Calculated properties

Task: estimate the r²SCAN result for a Ga atom (bonded to 4 O; 3.66 Å from the defect) at an O vacancy (charge 0; the missing O was bonded to 1 In, 1 Ga and 2 Zn; nearest metals In at 1.6 Å, Zn at 1.8 Å, Ga at 2.3 Å, Zn at 2.8 Å and Ga at 3.4 Å) in amorphous InGaZnO4 generated with a cooling rate of 270 K/ps (remark: such values missed their lab check; a learned potential made the glass).
Answer: C_Q (e²qQ/h) of ⁷¹Ga 7.6 MHz and EFG asymmetry parameter η 0.88

Task: estimate the r²SCAN result for a Ga atom (bonded to 4 O; 3.89 Å from the defect) at an O vacancy holding one H (charge -1; as H on metal; the missing O was bonded to 3 Ga; nearest metals Ga at 1.7 Å, Ga at 1.8 Å, Ga at 2.5 Å, Ga at 3.0 Å and Ga at 3.7 Å) in amorphous Ga2O3 (remark: such values missed their lab check; a learned potential made the glass; metals trap two of the electrons, and in HSE06 such forms are almost never as stable as charge +1).
Answer: C_Q (e²qQ/h) of ⁷¹Ga -20.9 MHz and EFG asymmetry parameter η 0.71

Q: What does r²SCAN give for a Ga atom (bonded to 5 O; 3.54 Å from the defect) at interstitial H (charge -1; as a hydroxyl; nearest metals In at 2.5 Å, In at 2.6 Å, In at 2.6 Å, Ga at 2.9 Å and In at 3.0 Å) in amorphous In-Ga-Zn oxide (In:Ga:Zn = 1:2:1) (remark: such values missed their lab check; a learned potential made the glass; it may ionize in a larger cell; metals trap two of the electrons, and in HSE06 such forms are almost never as stable as charge +1; includes a lasting rearrangement of the glass)?
A: The C_Q (e²qQ/h) of ⁷¹Ga is -27.7 MHz and the EFG asymmetry parameter η is 0.67.

Q: What does HSE06 on r²SCAN geometries give for a Ga atom (bonded to 5 O; to 6 O without the defect; 3.85 Å from the defect) at interstitial H (charge -1; as a hydroxyl; nearest metals Zn at 2.4 Å, In at 2.7 Å, Ga at 2.7 Å, Zn at 2.7 Å and In at 2.8 Å) in amorphous InGaZnO_x (In/Ga/Zn molar ratio 1/3/2) (remark: such values missed their lab check; a learned potential made the glass; metals trap two of the electrons, and in HSE06 such forms are almost never as stable as charge +1; includes a lasting rearrangement of the glass)?
A: The C_Q (e²qQ/h) of ⁷¹Ga is 22.9 MHz.

Q: What does LAK on r²SCAN geometries give for a Ga atom (bonded to 4 O; 2.79 Å from the defect) at an O vacancy (charge 0; the missing O was bonded to 2 In, 1 Ga and 1 Zn; nearest metals In at 1.6 Å, In at 2.0 Å, Zn at 2.5 Å, Ga at 2.8 Å and Zn at 3.6 Å) in amorphous InGaZnO_x (In/Ga/Zn molar ratio 5/1/3) (remark: such values missed their lab check; a learned potential made the glass)?
A: The C_Q (e²qQ/h) of ⁷¹Ga is 17.4 MHz.

Task: estimate the HSE06 on r²SCAN geometries result for a Ga atom (bonded to 5 O; 3.72 Å from the defect) at an O vacancy (charge 0; the missing O was bonded to 2 Ga and 1 Zn; nearest metals Ga at 1.4 Å, Ga at 1.5 Å, Zn at 2.1 Å, Ga at 2.8 Å and Ga at 3.7 Å) in amorphous InGaZnO_x (In/Ga/Zn molar ratio 2/1/1) (remark: such values missed their lab check; a learned potential made the glass; the sign means little, as η is near 1).
Answer: C_Q (e²qQ/h) of ⁷¹Ga 9.4 MHz

Task: estimate the r²SCAN result for a Ga atom (bonded to 5 O; 3.51 Å from the defect) at an O vacancy (charge 0; the missing O was bonded to 3 In and 1 Ga; nearest metals Ga at 1.7 Å, In at 2.0 Å, In at 2.5 Å, In at 2.7 Å and In at 3.2 Å) in amorphous In-Ga oxide (In:Ga = 1:1) (remark: such values missed their lab check; a learned potential made the glass; it may ionize in a larger cell).
Answer: C_Q (e²qQ/h) of ⁷¹Ga 18.0 MHz and EFG asymmetry parameter η 0.79

Q: What does r²SCAN give for a Ga atom (bonded to 5 O; to 4 O without the defect; 2.56 Å from the defect) at interstitial H (charge -1; as a hydroxyl; nearest metals Ga at 2.6 Å, Zn at 2.7 Å, Ga at 3.1 Å, Ga at 3.2 Å and Ga at 3.3 Å) in amorphous Ga-Zn oxide (Ga:Zn = 5:1) (remark: such values missed their lab check; a learned potential made the glass; metals trap two of the electrons, and in HSE06 such forms are almost never as stable as charge +1; includes a lasting rearrangement of the glass)?
A: The C_Q (e²qQ/h) of ⁷¹Ga is 9.1 MHz and the EFG asymmetry parameter η is 0.89.

Q: What does r²SCAN give for a Ga atom (bonded to 5 O; 2.83 Å from the defect) at interstitial H (charge -1; as a hydroxyl; nearest metals Ga at 2.6 Å, Ga at 2.6 Å, Ga at 2.7 Å, Ga at 2.8 Å and Ga at 2.8 Å) in amorphous In-Ga oxide (In:Ga = 1:5) (remark: such values missed their lab check; a learned potential made the glass; metals trap two of the electrons, and in HSE06 such forms are almost never as stable as charge +1; includes a lasting rearrangement of the glass)?
A: The C_Q (e²qQ/h) of ⁷¹Ga is 9.9 MHz and the EFG asymmetry parameter η is 0.57.

Task: estimate the HSE06 on r²SCAN geometries result for a Ga atom (bonded to 4 O; 3.61 Å from the defect) at an O vacancy holding two H (charge 0; as two H on metals; the missing O was bonded to 1 In and 2 Zn; nearest metals Zn at 2.2 Å, In at 2.2 Å, Zn at 2.4 Å, In at 2.9 Å and Zn at 3.2 Å) in amorphous InGaZnO_x (In/Ga/Zn molar ratio 2/1/3) (remark: such values missed their lab check; a learned potential made the glass).
Answer: C_Q (e²qQ/h) of ⁷¹Ga 13.8 MHz

Task: estimate the r²SCAN result for a Ga atom (bonded to 4 O; 3.63 Å from the defect) at an O vacancy (charge +2; the missing O was bonded to 3 In and 1 Zn; nearest metals In at 2.3 Å, In at 2.4 Å, In at 2.4 Å, Zn at 2.7 Å and Ga at 3.6 Å) in amorphous In-Ga-Zn oxide (In:Ga:Zn = 4:1:1) (remark: such values missed their lab check; a learned potential made the glass; includes a lasting rearrangement of the glass).
Answer: C_Q (e²qQ/h) of ⁷¹Ga -10.0 MHz and EFG asymmetry parameter η 0.57

Q: What does r²SCAN give for a Ga atom (bonded to 5 O; 2.61 Å from the defect) at interstitial H (charge -1; as H on metal; nearest metals Ga at 1.7 Å, In at 1.7 Å, Ga at 2.6 Å, In at 2.9 Å and In at 3.4 Å) in In-Ga-O in the amorphous phase (In:Ga at. ratio 3:1) (remark: such values missed their lab check; a learned potential made the glass; usually not the lowest form at this charge; includes a lasting rearrangement of the glass)?
A: The C_Q (e²qQ/h) of ⁷¹Ga is 12.4 MHz and the EFG asymmetry parameter η is 0.66.

Q: What does HSE06 on r²SCAN geometries give for a Ga atom (bonded to 5 O; to 4 O without the defect; 3.95 Å from the defect) at an O vacancy holding two H (charge +2; as one H on metal and a hydroxyl; the missing O was bonded to 1 In, 1 Ga and 2 Zn; nearest metals Ga at 1.8 Å, Zn at 2.1 Å, In at 2.5 Å, Zn at 2.9 Å and Zn at 3.5 Å) in amorphous In-Ga-Zn oxide (In:Ga:Zn = 4:2:3) (remark: such values missed their lab check; a learned potential made the glass)?
A: The C_Q (e²qQ/h) of ⁷¹Ga is -17.0 MHz.

Q: What does r²SCAN give for a Ga atom (bonded to 4 O; 2.87 Å from the defect) at interstitial H (charge -1; as H on metal; nearest metals Ga at 1.6 Å, Ga at 2.5 Å, In at 2.7 Å, Ga at 2.9 Å and Ga at 3.4 Å) in amorphous InGaZnO_x (In/Ga/Zn molar ratio 1/4/1) (remark: such values missed their lab check; a learned potential made the glass; usually not the lowest form at this charge)?
A: The C_Q (e²qQ/h) of ⁷¹Ga is -14.8 MHz and the EFG asymmetry parameter η is 0.82.

Task: estimate the HSE06 on r²SCAN geometries result for a Ga atom (bonded to 4 O at 1.80 to 1.90 Å) in amorphous InGaZnO_x (In/Ga/Zn molar ratio 1/3/6) (sample 4, generated by quenching, no defect introduced) (remark: such values missed their lab check; a learned potential made the glass).
Answer: C_Q (e²qQ/h) of ⁷¹Ga -14.7 MHz

Task: estimate the HSE06 on r²SCAN geometries result for a Ga atom (bonded to 4 O; 2.96 Å from the defect) at interstitial H (charge +1; as a hydroxyl; nearest metals In at 2.3 Å, In at 2.6 Å, In at 2.7 Å, In at 2.7 Å and Ga at 3.0 Å) in amorphous InGaZnO_x (In/Ga/Zn molar ratio 2/2/1) (remark: such values missed their lab check; a learned potential made the glass; includes a lasting rearrangement of the glass).
Answer: C_Q (e²qQ/h) of ⁷¹Ga 20.2 MHz